DFT results

Calculations on Sb substituting for S (site 1 of 2) in GaAlS3 in R32 (1 in 24) with DFT (LDA) yield a M_tot per cell of 0.991 μB and a largest single-site spin moment (m_max) of 0.446 μB.

Calculations on Pt2CuIn4(11-20) surface in R-3m, No. 166 (4.3-Å-thick slab) with hybrid DFT (HSE06) yield a computed band-gap energy of 0.00 eV.

With DFT (PBEsol), we obtain for Hf4TaN4 in I4/m, No. 87 a density of states within about 0.2 eV of the Fermi energy of 0.293 states/eV per atom.

With DFT (r2SCAN), we obtain for PdNiSn4(010) surface in P21/c, No. 14 (10.4-Å-thick slab) (remark: doubtful: the cells may differ in a second way, such as a distortion that only some of them made, so their differences needn't come from the stated change) a density of states within about 0.2 eV of the Fermi energy of 0.362 states/eV per atom.